Computed values

K2AuAgS2 [C2/m] by HSE06 (remark: doubtful) => hole conductivity effective mass (directional harmonic mean) 0.456 m₀
Ra3Sr3S2O4 [#2] by LDA (remark: doubtful) => hole conductivity effective mass (directional harmonic mean) 0.932 m₀
RbKAu4P2 [#82] by LDA => hole conductivity effective mass (directional harmonic mean) 0.164 m₀
CuNiGe3O8 [#8] by r2SCAN+rVV10 (remark: doubtful) => hole conductivity effective mass (directional harmonic mean) 6.304 m₀